First-principles data

Compound & Space group & Case & Functional & Result \\
\hline
Ba₂AgAuSb₂ & Pc & +1% uniaxial strain along [100], other dimensions held & HISS & calculated smallest direct gap 0.617 eV; energy relative to the unstrained cell 0.719 meV/atom; uniaxial stress, positive in tension 0.721 GPa \\
HfTiS2Se2 & P1 & - & HSE06+D3(BJ) & volume 20.6 Å³/atom \\
SrB₂C₂ & I4/mcm & - & r2SCAN & bulk modulus 135 GPa \\
Sc3PtGa5 & P-62m & - & r2SCAN & resistivity from phonons at 300 K (in the basal plane) 36.65 μΩ cm; resistivity from phonons at 300 K (along c) 19.02 μΩ cm; electron-phonon coupling constant λ 0.161; electrons' mean free path at 300 K 12.63 nm \\